Compound & Symmetry & System & measured & Theory & Result \\
\hline
Bi₂Ca₂O₇ & P-1 & - & - & PET-OMat-S (machine-learned potential) & frequency of the lowest Γ-point optical mode (negative values denote imaginary frequencies) 40.12 cm^-1 \\
CoHf₄Si & I422 & - & - & MACE-MPA-0 (machine-learned potential) & frequency of the lowest Γ-point optical mode (negative values denote imaginary frequencies) 68.15 cm^-1 \\
Ti₂Se & P6₃/mmc & -1.2% biaxial strain in the (0001) plane & - & DFT-HSE06 & frequency of the lowest Γ-point optical mode (negative values denote imaginary frequencies) 105.6 cm^-1 \\
Ga₂In₂As₃Sb & P3m1 & - & - & DFT (LDA) & frequency of the lowest Γ-point optical mode (negative values denote imaginary frequencies) 29.07 cm^-1 \\
RbCl₂F & P4/mmm & +0.5% uniaxial strain along [100] & - & vdW-DF-C09 & frequency of the lowest Γ-point optical mode (negative values denote imaginary frequencies) 56.36 cm^-1 \\
GaZnCu & P-62m & - & - & PET-OMat-S (machine-learned potential) & frequency of the lowest Γ-point optical mode (negative values denote imaginary frequencies) 64.77 cm^-1 \\
CdCu₂Cl₄ & P-42m & - & - & DFT-PBEsol & frequency of the lowest Γ-point optical mode (negative values denote imaginary frequencies) 41.76 cm^-1 \\
Rh₂Pd & Immm & - & - & DFT-PBEsol & frequency of the lowest Γ-point optical mode (negative values denote imaginary frequencies) 142.1 cm^-1; dimensionless electron–phonon coupling λel-ph 0.422; mean free path of electrons at 300 K 4.931 nm \\
Al₃Nb₄ & P6/mmm & - & - & PET-MAD-S 1.6 (machine-learned potential) & frequency of the lowest Γ-point optical mode (negative values denote imaginary frequencies) 138.4 cm^-1 \\
rhombohedral Bi2Te3 & R-3m & at 3 GPa & Bi2Te3 (R-3m): thermal conductivity = 1.45 W/(m K) (p-type); Bi2Te3 (R-3m) at ambient pressure: thermal conductivity = 1.29 W/(m K) (single crystal, along c); Bi2Te3 (rhombohedral, R-3m) at ambient pressure: thermal conductivity = 1.5 W/(m K) (in the basal plane, approximate value) & r2SCAN+D3(BJ) & frequency of the lowest Γ-point optical mode (negative values denote imaginary frequencies) 44.60 cm^-1; direction-averaged lattice contribution to the thermal conductivity at 300 K 2.735 W/m·K; κL perpendicular to c at 300 K 3.063 W/m·K; c-axis lattice thermal conductivity at 300 K 2.080 W/m·K; directionally averaged lattice thermal conductivity at 300 K without isotope scattering 2.763 W/m·K \\
PtPdAgIn & Pmmm & - & - & DFT-PBEsol & frequency of the lowest Γ-point optical mode (negative values denote imaginary frequencies) 96.81 cm^-1; dimensionless electron–phonon coupling λel-ph 0.127; mean free path of electrons at 300 K 28.62 nm \\
Au₃Mg₂Ca & P4/mmm & - & - & HSE12 & frequency of the lowest Γ-point optical mode (negative values denote imaginary frequencies) 52.44 cm^-1 \\
CuBaGe₃ & I4mm & on the lattice of BaAuGe3 & - & DFT-HSE06 & frequency of the lowest Γ-point optical mode (negative values denote imaginary frequencies) 88.02 cm^-1 \\
SnIn₂Rh₂ & P-3m1 & +1.5% biaxial strain in the (0001) plane & - & DFT-r2SCAN & frequency of the lowest Γ-point optical mode (negative values denote imaginary frequencies) 101.0 cm^-1 \\
Al₂GeTe & I-42d & +0.75% shear strain between [100] and [001] & - & DFT-r2SCAN & frequency of the lowest Γ-point optical mode (negative values denote imaginary frequencies) 77.83 cm^-1; orientationally averaged electronic relative permittivity εr,∞ 10.07; long-wavelength index of refraction (isotropic average) 3.174 \\
GeVTe₃ & R-3 & on the lattice of GeCrTe3 & - & r2SCAN+rVV10 & frequency of the lowest Γ-point optical mode (negative values denote imaginary frequencies) -49.79 cm^-1 \\
ordered CdSe₀.₆Te₀.₄ & Immm & - & - & DFT-r2SCAN & frequency of the lowest Γ-point optical mode (negative values denote imaginary frequencies) -31.45 cm^-1 \\
TiCuGeSi & P4/nmm & - & - & HSEsol & frequency of the lowest Γ-point optical mode (negative values denote imaginary frequencies) 104.9 cm^-1 \\
Cs2HfCl6 & Fm-3m & - & - & DFT (LDA) & frequency of the lowest Γ-point optical mode (negative values denote imaginary frequencies) 57.43 cm^-1 \\
Al7P2N3Sb2 & R3m & - & - & DFT-r2SCAN & frequency of the lowest Γ-point optical mode (negative values denote imaginary frequencies) -29.25 cm^-1 \\
RbHgInBr6 & P312 & - & - & PET-OMat-S+D3(BJ) (machine-learned potential) & frequency of the lowest Γ-point optical mode (negative values denote imaginary frequencies) 18.91 cm^-1 \\
SnOs₂Ti & Fm-3m & - & - & HISS & frequency of the lowest Γ-point optical mode (negative values denote imaginary frequencies) 193.5 cm^-1 \\
Mg₄CsPAs₂ & P4/mmm & at 3 GPa & - & HISS & frequency of the lowest Γ-point optical mode (negative values denote imaginary frequencies) 58.38 cm^-1 \\
copper(I) tetrathiophosphate & P-43m & - & - & DFT-r2SCAN & frequency of the lowest Γ-point optical mode (negative values denote imaginary frequencies) 75.28 cm^-1 \\